[r2SCAN] ReO3-type aluminum fluoride, neutral helium interstitial (He_i), 64-atom cell, Al-rich: formation energy = 0.13 eV
[HSE06] C1 Ge2 in I4_1/amd, neutral germanium self-interstitial (Ge_i), 30-atom cell, C-rich (remark: doubtful: it includes the strain energy of another functional's geometry): formation energy = 1.80 eV
[PBEsol] Ga1 Mg3 in P-6m2, neutral hydrogen interstitial (H_i), 48-atom cell, Mg-rich: formation energy = 0.07 eV
[r2SCAN+D3(BJ)-ATM] Ba1 Cl6 In1 Li1 in P312, neutral hydrogen interstitial (H_i), 27-atom cell, from the pure elements: formation energy = 1.84 eV
[HSE06] VMoF6 in R-3, neutral V vacancy, 32-atom cell, from the pure elements: formation energy = 6.64 eV
[MACE-MPA-0 (machine-learned potential)] Co4 Ir1 Nb1 in F-43m, neutral carbon interstitial (C_i), 24-atom cell, from the pure elements: formation energy = 1.44 eV
[MACE-MPA-0 (machine-learned potential)] FeRhNi2 in I4/mmm, neutral Rh vacancy, 36-atom cell, from the pure elements: formation energy = 1.59 eV
[r2SCAN+rVV10] TaNbO4 in I41, neutral O vacancy (site 2 of 4), 24-atom cell, from the pure elements: formation energy = 5.88 eV